DFT results

When Si on Al's site next to Si on Al's site in zinc-blende AlAs (F-43m) (charge 0, Cs symmetry) is calculated with r2SCAN (remark: the defect has a further local mode, which wasn't calculated), the average distance of 4 As neighbors from the defect's Si having the shorter nearest-As distance, 64-site supercell with one k-point is 2.392 Å, the mean Si–As distance (3 As neighbours) at the defect Si with the longer distance to its nearest As, 64-site cell, 1 k-point is 2.401 Å and the net μ_spin is 0 μB.